Q: What does r²SCAN+rVV10 give for a single gallium atom on the (110) face of tantalum?
A: The shortest interatomic distance to Ta at the top of the lowest hopping barrier is 2.61 angstrom, the saddle-point height over the outermost atom of the clean surface, lowest-energy hopping path is 2.06 angstrom, the q_Bader at the saddle point of the easiest hop is -0.26 e and the absolute Hirshfeld spin moment of the adatom at the saddle point of the easiest hop is 0.00 μ_B.